Simulation summary

Calculations on the (110) surface of B2 NiAl (space group Pm-3m) (16.4 Å film) with GGA-PBE yield a specific surface energy of 1.62 J m-2.
Calculations on orthorhombic Ti (space group Cmcm) with WC yield a near-Fermi-level density of states (DOS, window half-width ≈ 0.4 eV) of 1.190 states/eV per atom.
With LDA, we obtain for the (100) surface plane of tetragonal SrCuZnGe2 (space group I-4m2) (8.5 Å thick film) a work function of 3.98 eV.
With PET-MAD-S 1.6 (machine-learned potential), we obtain for triclinic SnSi3SSe7 (space group P1) a formation energy of -0.50 eV atom⁻¹.
With GGA-PBEsol, we obtain for monoclinic InAl3GaSb5 (space group Pm) a formation energy of -0.09 eV atom⁻¹.
Calculations on the (110) surface plane of tetragonal ordered Mg0.75Zn0.25O (space group P4/mmm) (6.3 Å thick film) with GGA-PBE (remark: doubtful: it includes the strain energy of another functional's geometry) yield a specific surface energy of 0.78 J m-2.
Calculations on a neutral O vacancy in Cu2O (space group Pn-3m) (24-atom cell, O-rich) with PBE+D3(BJ) (remark: doubtful: it includes the strain energy of another functional's geometry) yield a defect formation energy of 1.16 eV.
With GGA-PBEsol, we obtain for the (010) surface plane of monoclinic ordered Cd0.75Zn0.25Te (space group Cm) (9.0 Å thick film) an E_vac − E_VBM of 5.39 eV.
Calculations on SbI3Cl7F (space group P1) with PBE+D3(BJ) yield an average electron effective mass of 2.00 m0.
Calculations on a neutral H interstitial in tetragonal ordered K0.8Na0.2Cl (space group I4/m) (30-atom host supercell) with GGA-PBEsol yield a computed widest band gap in the vicinity of the Fermi level of 2.147 eV and a computed gap between the highest occupied and lowest unoccupied levels of 2.147 eV.
Calculations on the (110) surface plane of cubic HfSiO4 (space group F-43m) (5.8 Å thick film) with HSE06@PBE yield an EA of 3.95 eV.
Calculations on monoclinic YSc2InGa2N6 (space group Cm) with HSE (remark: doubtful: it includes the strain energy of another functional's geometry) yield a ΔE_mix vs. Cm Sc3InGa2N6 and Cm Y3InGa2N6 of 29.45 meV/atom.
Calculations on trigonal Zn6S2SeTe3 (space group P3m1) with MACE-MPA-0 (machine-learned potential) yield a Hill shear modulus of 18.62 GPa, a Young's modulus (Voigt–Reuss–Hill average) of 49.35 GPa, a c11 of 72.10 GPa, a c12 of 38.32 GPa, a c13 of 26.14 GPa and a c33 of 98.76 GPa.
Calculations on monoclinic MgCdZn2O4 (space group Cm) with MACE-MPA-0 (machine-learned potential) yield a formation energy of -1.74 eV atom⁻¹.
Calculations on the (110) surface plane of cubic WMn2Sn (space group Fm-3m) (6.5 Å thick film) with GGA-PBE (remark: doubtful) yield a near-Fermi-level density of states (DOS, window half-width ≈ 0.2 eV) of 1.522 states/eV per atom.
Calculations on Au substituting for Zn in Mg2ZnS3 (space group P-3m1) (1 in 4) with GGA-PBEsol (remark: doubtful) yield a net spin magnetization integrated over the cell of 0.323 μ_B and a maximum local spin moment of 0.091 μ_B.
With HSE06@PBE, we obtain for the (010) surface of SrSO3 (space group P21/m) (7.9 Å film) a computed Eg (direct) of 5.607 eV.
With GGA-PBEsol, we obtain for rhombohedral Mn3CuC (space group R-3m) a spin polarization P close to the Fermi level of -6.88 % and a maximum local spin moment of 1.984 μ_B.
With r²SCAN, we obtain for tetragonal ScTaMnCo (space group P4mm) an atomic volume of 14.6 Å3/atom.
With GGA-PBEsol, we obtain for F substituting for O in rutile-type ZrO2 (space group P42/mnm) (under +1% of biaxial strain in the (001) plane, 12.5% F) a unit-cell edge length a of 4.902 angstrom, a cell parameter along the c axis of 3.251 angstrom, an average of the 3 shortest interatomic distances from the doping site of 2.259 angstrom and a volumetric strain based on volume per atom of 0.872 %.
Calculations on the (11-20) surface of HfSiC2 (space group R3m) (6.6 Å film) with HSE06@PBE yield an EA of 2.60 eV.
With PBE+D3, we obtain for a nanosheet of rhombohedral Sb2Se2Te (space group R-3m) (1 layer thick) an average electron effective mass of 0.10 m0.
With PET-OMAD-S (machine-learned potential), we obtain for a neutral Pd-on-W antisite in TiWPd2Si4 (space group P4/mmm) (32-atom cell, from the pure elements) a defect formation energy of -0.02 eV.
With PBE+D3(BJ), we obtain for a nanosheet of trigonal TiS2 (space group P-3m1) (4L) a near-Fermi-level density of states (DOS, window half-width ≈ 0.2 eV) of 0.162 states/eV per atom.